compound	symmetry	system	functional	remark	result
α-aluminum oxide	-	As atom occupying an O lattice site (As_O), net spin 0 μB at charge +3 and 1 μB at charge +2, in a metastable form at charge +3	HSE06	it has rearranged away from the named sites; one charge is never the lowest (negative U); from an extrapolated curve; such barriers missed their lab check, and real ones can be far lower	classical e⁻ capture barrier (CCD curve crossing, q_initial = +3) 1.56 eV
monoclinic zirconium dioxide	No. 14	interstitial C (C_i), net spin 1 μB at charge -3 and 0 μB at charge -4, in a metastable form at charge -3	r2SCAN	one charge is never the lowest (negative U); the same atoms are lower as another defect; the host also self-traps holes; such barriers missed their lab check, and real ones can be far lower	classical activation energy for hole capture at charge -4, from the CC diagram 1.13 eV; ΔEb for h⁺ capture (Marcus), initial charge state -4 0.49 eV
4H-silicon carbide	-	Cl–H defect pair (Cl_C–H_i), on the quasi-cubic site of C, net spin 0 μB at charge +2 and 1 μB at charge +1	r2SCAN	depends on the cell's size; such barriers missed their lab check, and real ones can be far lower	classical activation energy for hole capture at charge +1, from the CC diagram 0.60 eV; ΔEb for h⁺ capture (Marcus), initial charge state +1 0.78 eV
monoclinic hafnia	No. 14	vacancy–H defect pair (V_Hf–H_i), net spin 1 μB at charge 0 and 0 μB at charge -1	DD-r2SCAN	such barriers missed their lab check, and real ones can be far lower	classical e⁻ capture barrier (CCD curve crossing, q_initial = 0) 1.39 eV; Marcus activation energy for electron capture by the defect in charge state 0 1.27 eV
diamond cubic silicon	No. 227	As–Si defect pair (As_Si–Si_i), net spin 0 μB at charge +3 and 1 μB at charge +2	HISS	one charge is never the lowest (negative U); the pair isn't bound at some charges; the carrier changes its orbital on the way; such barriers missed their lab check, and real ones can be far lower	classical activation energy for hole capture at charge +2, from the CC diagram 0.00 eV; ΔEb for h⁺ capture (Marcus), initial charge state +2 0.00 eV
alpha-quartz germania	-	Y atom occupying a Ge lattice site (Y_Ge), net spin 1 μB at charge 0 and 0 μB at charge -1	DD-r2SCAN	the same atoms are lower as another defect; one vibration describes it poorly; from an extrapolated curve; such barriers missed their lab check, and real ones can be far lower	classical activation energy for hole capture at charge -1, from the CC diagram 0.87 eV
IGZO	No. 10	Sn–vacancy defect pair (Sn_Ga–V_Ga), with its cations ordered, net spin 1 μB at charge -1 and 0 μB at charge -2	HISS	one charge is never the lowest (negative U); such barriers missed their lab check, and real ones can be far lower	classical e⁻ capture barrier (CCD curve crossing, q_initial = -1) 0.10 eV; Marcus activation energy for electron capture by the defect in charge state -1 0.15 eV; ΔEb for h⁺ capture (Marcus), initial charge state -2 0.06 eV
wurtzite aluminum nitride	-	S–vacancy defect pair (S_N–V_Al), net spin 3 μB at charge +1 and 2 μB at charge 0	DD-r2SCAN	the spin is unsure; such barriers missed their lab check, and real ones can be far lower	classical activation energy for hole capture at charge 0, from the CC diagram 0.55 eV; ΔEb for h⁺ capture (Marcus), initial charge state 0 0.50 eV
monoclinic gallium(III) oxide	-	S–vacancy defect pair (S_O–V_Ga), on the Ga site with 4 O neighbours at a mean 1.84 Å and the O site with 4 Ga neighbours at a mean 2.01 Å, net spin 1 μB at charge +2 and 0 μB at charge +1, in a metastable form at charge +2 and +1	HISS	it has rearranged away from the named sites; one charge is never the lowest (negative U); the same atoms are lower as another defect; the host also self-traps holes; such barriers missed their lab check, and real ones can be far lower	classical activation energy for hole capture at charge +1, from the CC diagram 0.21 eV; ΔEb for h⁺ capture (Marcus), initial charge state +1 0.14 eV
cubic yttria	No. 206	Al atom occupying an Y lattice site (Al_Y), on the Y site with 6 O neighbours at a mean 2.28 Å, net spin 2 μB at charge +2 and 1 μB at charge +1	DD-r2SCAN	the host also self-traps holes; from an extrapolated curve; such barriers missed their lab check, and real ones can be far lower	classical activation energy for hole capture at charge +1, from the CC diagram 0.00 eV
bixbyite indium(III) oxide	No. 206	Mg–vacancy defect pair (Mg_In–V_In), on the In site with 6 O neighbours at a mean 2.18 Å and the In site with 6 O neighbours at a mean 2.19 Å, net spin 2 μB at charge 0 and 1 μB at charge -1	HSE06	the carrier changes its orbital on the way; one vibration describes it poorly; such barriers missed their lab check, and real ones can be far lower	classical e⁻ capture barrier (CCD curve crossing, q_initial = 0) 0.10 eV
disilicon dinitride oxide	No. 36	O on the N site (O_N), net spin 0 μB at charge +1 and 1 μB at charge 0	HISS	one charge is never the lowest (negative U); one vibration describes it poorly; such barriers missed their lab check, and real ones can be far lower	classical activation energy for hole capture at charge 0, from the CC diagram 1.25 eV